r2SCAN+rVV10 with HSE06 band edges gives Pd (111) bonded to tetragonal zirconia-type ZrO2 (101) an n-type SBH of 2.50 eV.